Q: What does DFT (r2SCAN) give for BaSn3 (No. 194)?
A: The density is 6.34 g/cm3, the cohesive energy is 3.45 eV/atom and the density of states at the Fermi energy is 0.403 per eV per atom.

Q: What does DFT (r2SCAN) give for lithium zirconium nitride (Li2ZrN2) (No. 164)?
A: The density is 4.38 g/cm3, the signed distance to the hull of all other phases (positive above) is -114 meV atom⁻¹ and the cohesive energy is 5.00 eV/atom.

Task: estimate the DFT (r2SCAN) result for CaHg2P2 (No. 164).
Answer: density 7.33 g/cm3, cohesive energy 2.38 eV/atom and density of states at the Fermi energy 0.011 per eV per atom

Task: estimate the DFT (PBEsol) result for C2ScU (No. 166).
Answer: density 9.19 g/cm3 and density of states at the Fermi energy 0.68 per eV per atom

Measurements on Ag2WO4 (high-temperature, Pnn2) find a density of 7.88 g/cm³.
Task: estimate the DFT (r2SCAN) result for Ag2WO4 (P1).
Answer: density 7.37 g/cm3, signed distance to the hull of all other phases (positive above) 29 meV atom⁻¹ and cohesive energy 4.96 eV/atom

Q: What does DFT (r2SCAN) give for BeOOsRu (No. 156)?
A: The density is 12.62 g/cm3, the signed distance to the hull of all other phases (positive above) is 72 meV atom⁻¹, the cohesive energy is 6.69 eV/atom and the density of states at the Fermi energy is 0.35 per eV per atom.

Experiment gives VO (Fm-3m) a density of 5.55 g/cm³ (298 K) and a cohesive energy of 1195 kJ/mol (heats of formation).
Task: estimate the DFT (r2SCAN) result for vanadium(II) oxide (VO) (No. 194).
Answer: density 5.74 g/cm3 and cohesive energy 5.97 eV/atom

Task: estimate the DFT (r2SCAN) result for Cl60Co8S9 (No. 143).
Answer: density 2.08 g/cm3, signed distance to the hull of all other phases (positive above) 18 meV atom⁻¹ and cohesive energy 2.35 eV/atom

Q: What does rev-vdW-DF2 give for calcium chloride iodide (CaICl) (No. 156)?
A: The density is 3.36 g/cm3 and the signed distance to the hull of all other phases (positive above) is 27 meV atom⁻¹.

Task: estimate the DFT (r2SCAN) result for CHf3ScTi2 (No. 160).
Answer: density 8.80 g/cm3, signed distance to the hull of all other phases (positive above) 44 meV atom⁻¹, cohesive energy 6.02 eV/atom and density of states at the Fermi energy 0.69 per eV per atom

Task: estimate the DFT (r2SCAN) result for Al2Ga3ZnZr2 (No. 107).
Answer: density 6.24 g/cm3, signed distance to the hull of all other phases (positive above) 18 meV atom⁻¹, cohesive energy 4.09 eV/atom and density of states at the Fermi energy 0.21 per eV per atom

Task: estimate the r2SCAN+rVV10 result for Ca2Pd8B2H (Cmmm).
Answer: density 8.19 g/cm3, signed distance to the hull of all other phases (positive above) 48 meV atom⁻¹, cohesive energy 4.74 eV/atom and density of states at the Fermi energy 0.25 per eV per atom

Q: What does r2SCAN+rVV10 give for CoCu2Be2 (I4/mmm)?
A: The density is 7.21 g/cm3, the signed distance to the hull of all other phases (positive above) is -5 meV atom⁻¹, the cohesive energy is 4.37 eV/atom and the density of states at the Fermi energy is 0.21 per eV per atom.

Q: What does r2SCAN+D4 give for antimonyl bromide (SbOBr) (No. 15)?
A: The density is 4.92 g/cm3.

Q: What does DFT (r2SCAN) give for Au4Hf (No. 87)?
A: The density is 18.01 g/cm3, the signed distance to the hull of all other phases (positive above) is 11 meV atom⁻¹, the cohesive energy is 4.43 eV/atom and the density of states at the Fermi energy is 0.23 per eV per atom.

Q: What does r2SCAN+rVV10 give for CaP2Zn2 (No. 164)?
A: The density is 4.11 g/cm3, the signed distance to the hull of all other phases (positive above) is -105 meV atom⁻¹ and the cohesive energy is 3.38 eV/atom.

Q: What does r2SCAN+rVV10 give for CaIS2Sb (No. 12)?
A: The density is 4.14 g/cm3 and the cohesive energy is 3.72 eV/atom.

Q: What does DFT (r2SCAN) give for Ag3KS2 (No. 164)?
A: The density is 4.31 g/cm3, the signed distance to the hull of all other phases (positive above) is 32 meV atom⁻¹ and the cohesive energy is 3.04 eV/atom.

Task: estimate the DFT (r2SCAN) result for BaH2In2 (No. 164).
Answer: density 5.74 g/cm3, signed distance to the hull of all other phases (positive above) -43 meV atom⁻¹, cohesive energy 2.79 eV/atom and density of states at the Fermi energy 0.04 per eV per atom

Task: estimate the r2SCAN+rVV10 result for InSbTe3 (No. 160).
Answer: density 6.40 g/cm3, signed distance to the hull of all other phases (positive above) 12 meV atom⁻¹ and cohesive energy 2.85 eV/atom

Q: What does DFT (r2SCAN) give for AgBa2Cl2O2 (No. 139)?
A: The density is 5.37 g/cm3, the signed distance to the hull of all other phases (positive above) is -36 meV atom⁻¹, the cohesive energy is 4.41 eV/atom and the density of states at the Fermi energy is 0.10 per eV per atom.

Q: What does r2SCAN+rVV10 give for I4Li2Mg (No. 31)?
A: The density is 3.64 g/cm3 and the cohesive energy is 2.82 eV/atom.

Task: estimate the DFT (r2SCAN) result for CuGePTh (No. 129).
Answer: density 8.62 g/cm3, signed distance to the hull of all other phases (positive above) 57 meV atom⁻¹, cohesive energy 5.10 eV/atom and density of states at the Fermi energy 0.13 per eV per atom

Q: What does r2SCAN+rVV10 give for I2K4O (No. 139)?
A: The density is 3.01 g/cm3 and the cohesive energy is 2.88 eV/atom.

Q: What does DFT (r2SCAN) give for AuNiSn2 (No. 164)?
A: The density is 10.48 g/cm3, the signed distance to the hull of all other phases (positive above) is -27 meV atom⁻¹, the cohesive energy is 3.85 eV/atom and the density of states at the Fermi energy is 0.47 per eV per atom.

Q: What does DFT (r2SCAN) give for YbZn2 (Imma)?
A: The density is 8.58 g/cm3, the signed distance to the hull of all other phases (positive above) is -43 meV atom⁻¹, the cohesive energy is 2.04 eV/atom and the density of states at the Fermi energy is 0.86 per eV per atom.

Q: What does DFT (r2SCAN) give for AlBa4Si3 (No. 12)?
A: The density is 4.12 g/cm3, the signed distance to the hull of all other phases (positive above) is 20 meV atom⁻¹, the cohesive energy is 3.68 eV/atom and the density of states at the Fermi energy is 0.45 per eV per atom.

Q: What does DFT-LDA give for BaIn2PdPt (No. 107)?
A: The density is 9.68 g/cm3 and the density of states at the Fermi energy is 0.56 per eV per atom.

Task: estimate the r2SCAN+rVV10 result for TlLaS2 (R-3m).
Answer: density 5.86 g/cm3, signed distance to the hull of all other phases (positive above) 8 meV atom⁻¹ and cohesive energy 4.92 eV/atom

Task: estimate the r2SCAN+rVV10 result for Hg2ZnTe2I2 (P1).
Answer: density 6.56 g/cm3, signed distance to the hull of all other phases (positive above) 46 meV atom⁻¹ and cohesive energy 1.93 eV/atom

Q: What does r2SCAN+rVV10 give for CeO6Zr2 (No. 71)?
A: The density is 6.61 g/cm3, the signed distance to the hull of all other phases (positive above) is 64 meV atom⁻¹ and the cohesive energy is 7.44 eV/atom.

Task: estimate the r2SCAN+U result for CrMgMoO4 (No. 91).
Answer: density 5.00 g/cm3 and signed distance to the hull of all other phases (positive above) 4 meV atom⁻¹